Computed values

- Rb5AuO2Te [P4/mmm, tetragonal]: SevenNet-l3i5 (machine-learned potential) E_f -1.05 eV per atom
- CsAgCdO2 [C2/m, monoclinic]: MACE-MPA-0 (machine-learned potential) E_f -0.83 eV per atom
- Cs2ZnMgI2Br4 [I4/mmm, tetragonal]: GGA-PBEsol E_f -1.43 eV per atom
- BaSrCaFeO5 [Imm2, orthorhombic]: GGA-PBEsol (remark: doubtful) E_f -2.43 eV per atom